{"compound": "diamond-cubic Ge", "system": "sulfur-sulfur pair (SGe–SGe), at the measured lattice, charge +2, atom: Ge with 1 S at 2.39 Å and 3 Ge at 2.43 to 2.47 Å, 2.4 Å from the defect", "method": "r2SCAN", "ground-state partial charge on germanium from Bader analysis [e]": 0.27, "Bader charge difference Δq of Ge (defective minus pristine crystal) [e]": 0.27}